Calculated properties

Q: What does rev-vdW-DF2 on r2SCAN+rVV10 geometries give for atomic helium (one atom) on free-standing pristine ML 1H-MoTe₂ (remark: r2SCAN+rVV10 missed its lab check on the few such cases measured; partly strain, at r2SCAN+rVV10's lattice constant)?
A: The permeation transition-state energy relative to the gas phase is 3.69 eV, the Ea for membrane permeation (from the physisorbed state) is 3.71 eV and the barrier height from the potential well within the aperture to the top of the permeation energy profile is 0.31 eV.

Q: What does RPBE-D3(0) on r2SCAN+rVV10 geometries give for atomic argon (one atom) on free-standing pristine ML 1H-WSe₂ (remark: r2SCAN+rVV10 missed its lab check on the few such cases measured; bonds of the sheet break open; new bonds form within the sheet)?
A: The intrapore well energy relative to the isolated guest is 10.37 eV.